Calculated properties

Calculations on an adsorbed W cluster of 5 atoms on alpha-cristobalite SiO2 (101) having 4.9 NH2 sites per nm² (most favorable stacked or standing-up configuration) with r2SCAN+rVV10 (remark: may include a change of the surface itself; the surface is metastable, as it has a lower form) yield a shortest W-W internuclear distance in the cluster of 2.33 Å, a shortest bond length to surface N of 2.22 Å, a Σq_Bader over the cluster atoms of 0.10 e, a μ_spin(cluster), Hirshfeld of 1.7 μB and an E_adh (vs. isolated cluster at its as-adsorbed geometry, positive if bound) of 3.63 eV.
With r2SCAN+rVV10, we obtain for a supported W_3 cluster on bare TiC(100) (most stable flat-lying geometry) a shortest W-W internuclear distance in the cluster of 2.28 Å, a shortest bond length to surface C of 1.98 Å, a Σq_Bader over the cluster atoms of 1.17 e, a μ_spin(cluster), Hirshfeld of 0.0 μB and an E_adh (vs. isolated cluster at its as-adsorbed geometry, positive if bound) of 10.21 eV.
Calculations on a 3-atom W cluster on TiN(111), with a full layer of NH in the places of the next N (lowest heaped or upright form) with r2SCAN+rVV10 (remark: an idealized termination) yield a shortest W-W internuclear distance in the cluster of 2.37 Å, a shortest bond length to surface N of 1.99 Å, a Σq_Bader over the cluster atoms of 1.70 e, a μ_spin(cluster), Hirshfeld of 0.5 μB and an E_adh (vs. isolated cluster at its as-adsorbed geometry, positive if bound) of 7.16 eV.
Calculations on W ad-cluster of 4 atoms on W(110) (most stable flat-lying geometry) with r2SCAN+rVV10 yield a shortest W-W internuclear distance in the cluster of 2.56 Å, a shortest bond length to surface W of 2.53 Å, a Σq_Bader over the cluster atoms of -0.37 e, a μ_spin(cluster), Hirshfeld of 0.0 μB and an E_adh (vs. isolated cluster at its as-adsorbed geometry, positive if bound) of 17.87 eV.
Calculations on tungsten cluster (n = 4) on a monolayer MoSe2 support (most favorable stacked or standing-up configuration) with r2SCAN+rVV10 yield a shortest W-W internuclear distance in the cluster of 2.28 Å, a shortest bond length to surface Se of 2.42 Å, a Σq_Bader over the cluster atoms of 1.24 e, a μ_spin(cluster), Hirshfeld of 0.0 μB and an E_adh (vs. isolated cluster at its as-adsorbed geometry, positive if bound) of 4.76 eV.
Calculations on a 5-atom tungsten cluster on the bare (0001) face of β-Si3N4 (most favorable stacked or standing-up configuration) with r2SCAN+rVV10 (remark: an atom lies within the surface; the surface is metastable, as it has a lower form) yield a shortest W-W internuclear distance in the cluster of 2.43 Å, a shortest bond length to surface N of 2.17 Å, a Σq_Bader over the cluster atoms of 2.68 e, a μ_spin(cluster), Hirshfeld of 0.1 μB and an E_adh (vs. isolated cluster at its as-adsorbed geometry, positive if bound) of 15.40 eV.
With r2SCAN+rVV10, we obtain for a supported W_4 cluster on bare GaN(10-10) (most stable flat-lying geometry) (remark: the flat form isn't level) a shortest W-W internuclear distance in the cluster of 2.32 Å, a shortest bond length to surface N of 1.90 Å, a Σq_Bader over the cluster atoms of 2.14 e, a μ_spin(cluster), Hirshfeld of 3.8 μB and an E_adh (vs. isolated cluster at its as-adsorbed geometry, positive if bound) of 12.56 eV.
With PBEsol, we obtain for W_5 on tetragonal W2N (β-Mo2N type), clean (001) surface (most favorable stacked or standing-up configuration) (remark: the surface is metastable, as it has a lower form) a shortest W-W internuclear distance in the cluster of 2.46 Å, a shortest bond length to surface N of 2.05 Å, a Σq_Bader over the cluster atoms of 0.60 e, a μ_spin(cluster), Hirshfeld of 0.0 μB and an E_adh (vs. isolated cluster at its as-adsorbed geometry, positive if bound) of 15.78 eV.
Calculations on supported W_3 on the bare CoSi2(111) surface terminated by the Si-Co-Si trilayer (most stable flat-lying geometry) with r2SCAN+rVV10 yield a shortest W-W internuclear distance in the cluster of 2.64 Å, a shortest bond length to surface Si of 2.50 Å, a Σq_Bader over the cluster atoms of 1.05 e, a μ_spin(cluster), Hirshfeld of 0.1 μB and an E_adh (vs. isolated cluster at its as-adsorbed geometry, positive if bound) of 14.63 eV.
Calculations on 5-atom W nucleus on a Ti(0001) substrate (most favorable stacked or standing-up configuration) with PBEsol (remark: the program warned about an electronic state; the slab's magnetism may be an artefact) yield a shortest W-W internuclear distance in the cluster of 2.43 Å, a shortest bond length to surface Ti of 2.43 Å, a μ_spin(cluster), Hirshfeld of 0.0 μB and an E_adh (vs. isolated cluster at its as-adsorbed geometry, positive if bound) of 18.57 eV.
Calculations on 2-atom W nucleus on a Mo(110) substrate (most stable flat-lying geometry) with r2SCAN+rVV10 yield a shortest W-W internuclear distance in the cluster of 2.50 Å, a shortest bond length to surface Mo of 2.41 Å, a Σq_Bader over the cluster atoms of -0.35 e, a μ_spin(cluster), Hirshfeld of 0.0 μB and an E_adh (vs. isolated cluster at its as-adsorbed geometry, positive if bound) of 10.58 eV.